DFT results

At the r²SCAN level, MgZnO2(Pmc21):Mo_Mg 12.5%, 2.6×10²¹ cm⁻³ (ordered alloy, periodic array of neutral dopants, at the undoped r2SCAN lattice, site symmetry 1, no spin-orbit coupling) (remark: not checked against measurements; the host is distorted throughout the cell; another form is close in energy, and other methods may prefer it) shows an average energy of the spin-majority Mo d-derived level within the conduction band, referenced to the valence-band maximum of 4.33 eV, a bottom of the majority-spin Mo d level in the conduction band, above the valence band edge of 3.60 eV, a top of the Mo d level in the majority-spin channel of the conduction band above the valence band maximum of 5.87 eV, a filling of the majority-spin Mo d level in the conduction band of 0.0 % and a share on Mo of the majority-spin Mo d level in the conduction band of 56 %.